With DD-PBE0 on HSE06 geometries, we obtain for C on Si's site next to Hf on Si's site in β-Si3N4 (space group P63/m) (charge -3, spin 1/2, about C1 symmetry, nucleus: N with 3 Si at 1.69 to 1.81 Å, 2.67 Å from the atom with the most spin) an isotropic ¹⁴N hyperfine coupling a of 13.6 MHz, an axial ¹⁴N hyperfine coupling b (A∥ = a + 2b) of 1.37 MHz, a quadrupole coupling eQVzz/h of ¹⁴N of -2.21 MHz and a net spin on the atom (in its Voronoi cell) of 0.030 electrons.